DFT results

F on O's site next to Mg on Ti's site in tetragonal SrTiO3 [I4/mcm] (charge 0, spin 1/2, on the O site with 4 Sr and 2 Ti at a mean 2.49 Å, about C1 symmetry, nucleus: Mg with 5 O at 1.99 to 2.04 Å and 1 F at 2.02 Å, part of the defect, 2.04 Å from the atom with the most spin) was studied in DD-PBE0 on HSE06 geometries (remark: this charge is never the stable one; some of the distortion may be the host's own), where its C_Q(²⁵Mg) equals 3.91 MHz and its integrated spin magnetization in the atom's Voronoi volume equals -0.004 electrons.
Mg incorporated on the Si sublattice paired with vanadium incorporated on the Si sublattice in 4H-SiC (4H polytype, charge +1, spin 1, on the hexagonal site of Si and the quasi-cubic site of Si, about Cs symmetry, nucleus: Mg with 4 C at 2.09 to 2.16 Å, part of the defect, 2.12 Å from the atom with the most spin) was studied in hybrid DFT (HSE06), where its C_Q(²⁵Mg) equals -9.94 MHz, its η_EFG equals 0.19, its integrated spin magnetization in the atom's Voronoi volume equals 0.098 electrons, its integrated s spin density inside the atomic PAW sphere equals -0.009 electrons, its N_p↑ − N_p↓ in the atom's PAW sphere equals 0.036 electrons and its integrated d spin density inside the atomic PAW sphere equals 0.014 electrons.
Within DD-PBE0 on HSE06 geometries, the (Mg_C–Sn_C) defect complex in cubic diamond (C) (charge +1, spin 1/2, about Cs symmetry, nucleus: Mg with 9 C at 1.83 to 2.07 Å and 1 Sn at 2.26 Å, part of the defect, 3.71 Å from the atom with the most spin) is found to have a C_Q(²⁵Mg) of -8.43 MHz and an integrated spin magnetization in the atom's Voronoi volume of 0.016 electrons.
Na_Mg in MgO [Fm-3m] (charge 0, spin 1/2, about Cs symmetry, nucleus: Mg with 6 O at 2.02 to 2.13 Å, 2.13 Å from the atom with the most spin) was studied in PBEsol on HSE06 geometries (remark: HSE06, which gave the structure, may spread the hole too far; its structure isn't quite that of the measured centre), where its C_Q(²⁵Mg) equals -0.69 MHz and its integrated spin magnetization in the atom's Voronoi volume equals 0.003 electrons.
Within DD-PBE0 on HSE06 geometries, the (Mg_Ti–N_O) defect complex in anatase (TiO2) (charge 0, spin 1/2, about Cs symmetry, nucleus: Mg with 5 O at 1.95 to 2.09 Å, part of the defect, 2.71 Å from the atom with the most spin) is found to have a C_Q(²⁵Mg) of 10.4 MHz and an integrated spin magnetization in the atom's Voronoi volume of -0.001 electrons.
The (Ca_Ga–Mg_Ga) defect complex in hexagonal GaN (charge -1, spin 1/2, about Cs symmetry, nucleus: Mg with 4 N at 2.01 to 2.09 Å, part of the defect, 2.09 Å from the atom with the most spin) was studied in DD-PBE0 on HSE06 geometries, where its C_Q(²⁵Mg) equals 10.6 MHz and its integrated spin magnetization in the atom's Voronoi volume equals 0.000 electrons.
Within DD-PBE0 on HSE06 geometries, Mg on Al's site next to a vacancy of Al in wurtzite AlN [P63mc] (charge 0, spin 1, about Cs symmetry, nucleus: Mg with 4 N at 2.01 to 2.06 Å, part of the defect, 3.11 Å from the atom with the most spin) (remark: the ground state is unsure; may be spin-contaminated) is found to have a C_Q(²⁵Mg) of 5.64 MHz and an integrated spin magnetization in the atom's Voronoi volume of -0.002 electrons.
The (C_O–Mg_Hf) defect complex in baddeleyite-type HfO2 (charge -1, spin 1/2, on the O site with 3 Hf at a mean 2.08 Å, about C1 symmetry, nucleus: Mg with 6 O at 2.10 to 2.30 Å and 1 C at 2.34 Å, part of the defect, 2.34 Å from the atom with the most spin) was studied in DD-PBE0 on HSE06 geometries (remark: this charge is never the stable one), where its C_Q(²⁵Mg) equals 4.10 MHz and its integrated spin magnetization in the atom's Voronoi volume equals 0.011 electrons.
Within DD-PBE0 on HSE06 geometries, the (Mg_Zr–Y_Zr) defect complex in monoclinic ZrO2 (charge 0, spin 1/2, about C1 symmetry, nucleus: Mg with 6 O at 1.98 to 2.30 Å, part of the defect, 2.3 Å from the atom with the most spin) is found to have a C_Q(²⁵Mg) of 4.69 MHz and an integrated spin magnetization in the atom's Voronoi volume of 0.002 electrons.
Within hybrid DFT (HSE06), Hf on Ga's site next to Mg on Ga's site in β-Ga2O3 [C2/m] (charge +1, spin 1/2, on the Ga site with 6 O at a mean 2.00 Å and the Ga site with 6 O at a mean 2.00 Å, about C1 symmetry, nucleus: Mg with 6 O at 1.98 to 2.12 Å, part of the defect, 2.12 Å from the atom with the most spin) (remark: the sign means little, as η is near 1) is found to have a C_Q(²⁵Mg) of 7.06 MHz and a η_EFG of 0.96.